Formula  Symmetry  Case  Functional  Result
antifluorite lithium sulphide  Fm-3m, cubic  shear strain of +3% between the [110] and [001] directions  DFT-PBEsol  average nearest-neighbour interatomic distance 2.424 Å; shortest bond length from Li to its first coordination sphere 2.424 Å; maximum first-shell bond length around lithium 2.476 Å
SnSi2  I-4m2, tetragonal  lattice parameters set to GeSi2 values  DFT-PBEsol  average nearest-neighbour interatomic distance 2.362 Å; Sn-site bond length averaged over the 4 nearest neighbours 2.446 Å
Ga2AlAs3  I-4m2  on the lattice of Ga2AlP3  DFT-PBEsol  average nearest-neighbour interatomic distance 2.359 Å; As-site bond length averaged over the 4 nearest neighbours 2.359 Å
CaPb3  Pm-3m, cubic  lattice parameters set to LaPb3 values  DFT-PBEsol  average nearest-neighbour interatomic distance 3.451 Å; Ca-site bond length averaged over the 12 nearest neighbours 3.451 Å
silver bismuth disulfide  R-3m, rhombohedral  lattice parameters set to KBiS2 values  DFT-PBEsol  average nearest-neighbour interatomic distance 2.957 Å; Ag-site bond length averaged over the 6 nearest neighbours 3.065 Å
rock-salt CaO  Fm-3m  +1.6% uniaxial strain along [111], other dimensions held  DFT-PBEsol  average nearest-neighbour interatomic distance 2.401 Å; shortest bond length from Ca to its first coordination sphere 2.401 Å; maximum first-shell bond length around calcium 2.401 Å
LaIn2  P63/mmc, hexagonal  lattice parameters set to SrIn2 values  DFT-PBEsol  average nearest-neighbour interatomic distance 3.080 Å; La-site bond length averaged over the 14 nearest neighbours 3.570 Å
hexagonal hafnium diboride  -  shear strain of +4.5% between the [1-100] and [11-20] directions  DFT-PBEsol  average nearest-neighbour interatomic distance 2.004 Å; shortest bond length from Hf to its first coordination sphere 2.471 Å; maximum first-shell bond length around hafnium 2.520 Å
InAlN2  R-3m, rhombohedral  lattice parameters set to ScAlN2 values  DFT-PBEsol  average nearest-neighbour interatomic distance 2.094 Å; In-site bond length averaged over the 6 nearest neighbours 2.232 Å
tetragonal platinum monosulfide  -  uniaxial strain ∥ [001]: +1%, transverse dimensions constant  DFT-PBEsol  average nearest-neighbour interatomic distance 2.315 Å; shortest bond length from S to its first coordination sphere 2.315 Å; maximum first-shell bond length around sulfur 2.315 Å
barium telluride  Fm-3m, cubic  lattice parameters set to PbTe values  DFT-PBEsol  average nearest-neighbour interatomic distance 3.218 Å; Ba-site bond length averaged over the 6 nearest neighbours 3.218 Å
InAlP2  R-3m, rhombohedral  lattice parameters set to InGaP2 values  DFT-PBEsol  average nearest-neighbour interatomic distance 2.592 Å; Al-site bond length averaged over the 6 nearest neighbours 2.542 Å